DFT results

[r2SCAN+rVV10] Nb (110) deposited on Bi12SiO20 (110) (remark: this method failed a lab check: work of separation): interfacial work of separation = 3.56 J/m^2
[HSE06 + SOC] interface of GaAs with In0.125Al0.875As0.75P0.25, pseudomorphic on GaAs(110): conduction band discontinuity ΔEc (positive if higher in the second layer) = 0.0673 eV, valence band discontinuity ΔEv (positive if higher in the first layer) = 0.566 eV, calculated band gap Eg of the first layer = 1.30 eV, calculated band gap Eg of the second layer = 1.94 eV